First-principles data

vdW-DF3-opt1 gives La$_{2}$IrNi$_{2}$ [Immm, #71] a mean density of states in a window of roughly ±0.2 eV centred on E$_{F}$ of 0.885 states/eV per atom.

PET-MAD-S 1.6 (machine-learned potential) predicts that CuNb$_{2}$Sb$_{3}$ [P$\bar{4}$m2, #115] (+1.5% uniaxial strain along [001]) has a mean atomic volume of 20.1 Å³ per atom.

r²SCAN gives AlIn3PAsSb2 [Cm] a mean atomic volume of 29.4 Å³ per atom.

GGA-PBEsol gives BaLa2ZnTe5 [I4/mcm] a compression modulus of 42 GPa.

HSE06+D3 gives Cd2Al2Se5 [P-3m1] a computed band gap of 1.34 eV.

HSE06 predicts that InAl$_{2}$P$_{2}$Sb [P3m1, #156] (+2.4% biaxial strain in the (0001) plane) has a computed band gap of 0.34 eV.

rVV10 predicts that MgAl$_{2}$Se$_{4}$ [R$\bar{3}$m, #166] has a formation energy from the elements of -0.96 eV atom⁻¹.

GGA-PBEsol predicts that Cs2Cu2Cl2IBr [Amm2] (+3% uniaxial strain along [001]) has a lowest optical-branch frequency at the BZ center (negative for an imaginary mode) of 36.21 cm⁻¹.

GGA-PBEsol gives ZrTaRu$_{2}$ [Fm$\bar{3}$m, #225] a second-order elastic constant C$_{44}$ of 71.99 GPa, a direction-averaged ω$_{p}$ of 4.995 eV, a directionally averaged resistivity–mean free path product of 10.12 10⁻¹⁶ Ω m², a ν$_{H}$ of 0.395, a polycrystalline longitudinal sound velocity of 5.000 km/s and a v$_{t}$ (polycrystal) of 2.087 km/s.

HSE06 gives Sr$_{3}$SbBr$_{3}$ [Pm$\bar{3}$m, #221] a lowest optical-branch frequency at the BZ center (negative for an imaginary mode) of 39.74 cm⁻¹.

PBEsol+D3(BJ)-ATM predicts that BaSr$_{2}$CaTe$_{4}$ [Cmmm, #65] has an average ε$_{∞}$ of 6.643 and a directionally averaged long-wavelength refractive index of 2.578.

GGA-PBEsol predicts that Rb$_{4}$HgP$_{2}$ [R$\bar{3}$m, #166] has a formation energy from the elements of -0.35 eV atom⁻¹.

mBJ gives cubic sodium selenoantimonate [I$\bar{4}$3m, #217] a computed smallest direct gap of 1.903 eV.

r²SCAN gives TaRhNiMn [I$\bar{4}$m2, #119] (remark: not the ground state) a formation energy from the elements of -0.36 eV atom⁻¹.

r²SCAN+rVV10 gives V$_{2}$Se [P4/nmm, #129] a mean atomic volume of 15.7 Å³ per atom.

mBEEF predicts that CaO$_{2}$ (calcium peroxide) [C2/c, #15] has a computed smallest direct gap of 3.730 eV.